formula; symmetry; theory; result
triclinic Mo3LaSr3O12; P-1; DFT-HSE06; "density 5.99 g/cm³; energy above competing phases 58 meV/atom"
monoclinic MnCr2As2; C2/m; r2SCAN+rVV10; volume 16.1 Å³/atom